hexagonal SnCu₃ in P6₃/mmc, #194, (112̄0) biaxial strain, ε = -1.5% by PBEsol -> lowest optical phonon frequency at Γ (imaginary shown as negative) 82.00 cm^-1
trigonal Ga₂B₄As₃Sb₃ in P3m1, #156 by PET-OMat-S (machine-learned potential) (remark: without LO-TO splitting) -> ω_max(Γ) 636 cm^-1
orthorhombic Ta₂O₅ in Cmmm, #65, (100) biaxial strain, ε = +2.4% by r2SCAN -> total energy per atom referenced to zero strain 24.06 meV per atom, average in-plane stress (σ_xx + σ_yy)/2 (tensile > 0) 11.18 GPa
tetragonal Al₆NbTi in P4/mmm, #123 by vdW-DF3-opt1 -> formation enthalpy -0.42 eV atom⁻¹
rhombohedral BiGaCd₂O₆ in R3, #146, in the Cd₂AlBiO₆ lattice by r2SCAN (remark: without LO-TO splitting) -> ω_max(Γ) 689 cm^-1
trigonal LuY₂LaO₆ in P3m1, #156, -1.5% equibiaxial strain in (0001), other strain components zero by PBEsol -> static dielectric constant 19.3
tetragonal PdPtAl₂ in P4/mmm, #123, in the Mg₂PtPd lattice by SCAN -> electronic DOS in a window of about ±0.2 eV centered on the Fermi energy 0.394 states/eV per atom, average Fermi velocity 7.029 10⁵ m/s
rhombohedral AlGa₂B₂Sb₅ in R3m, #160 by HISS -> cell volume per atom 24.0 Å³/atom
trigonal Al₃PAsSb in P3m1, #156 by LDA -> m_h* (harmonic average over directions) 0.250 m0, modulus of rigidity (Hill average) 38.14 GPa, Young's modulus E in the Hill approximation 97.10 GPa, C11 128.6 GPa, C12 44.81 GPa
In3Al2As5 in R3m, at 1 GPa by r²SCANh -> computed smallest direct gap 1.261 eV
monoclinic Hg₂Cd₂Mg₂TeS₅ in C2, #5 by r2SCAN -> lowest optical phonon frequency at Γ (imaginary shown as negative) 18.27 cm^-1
monoclinic BiCuBaSe₃ in P2₁/m, #11 by PBEsol -> formation enthalpy -0.90 eV atom⁻¹